compound & symmetry & method & average volume of lithium atoms by Bader partitioning [Å^3] & average volume of tin atoms by Bader partitioning [Å^3] & average volume of germanium atoms by Bader partitioning [Å^3] & average volume of bromine atoms by Bader partitioning [Å^3] \\
\hline
rhombohedral Br$_{6}$GeLi$_{2}$Sn & R3, #146 & r2SCAN+rVV10 & 3.9 & 25.9 & 20.4 & 37.7 \\